DFT results

## Fe3VSb2(PO4)6 (space group #1)
r²SCAN+U results
effective hole mass 3° away from the [111] direction: 15 m0

## NaHg2GaCl4 (space group P1)
r²SCAN with spin–orbit coupling results
valence-band spin splitting Δ_v: 4 meV
CB spin splitting: 59 meV

## Ta5Sb (space group #65)
DFT (r2SCAN) results
remark: elastically unstable
stiffness coefficient c11: 301 GPa
stiffness coefficient c12: 136 GPa
stiffness coefficient c13: 149 GPa
stiffness coefficient c22: 316 GPa
stiffness coefficient c23: 162 GPa
stiffness coefficient c33: 268 GPa

## Tl4Y3NpSe8 (space group #166)
r²SCAN+rVV10 shifted to the HSE06 gap results
long-wavelength refractive index: 2.72
ε_∞: 7.41
n(589 nm): 3.04
optical birefringence (λ → ∞): 0.008
optical anisotropy Δn (589 nm): 0.117
direct optical absorption onset E_onset at 1 μm⁻¹: 1.93 eV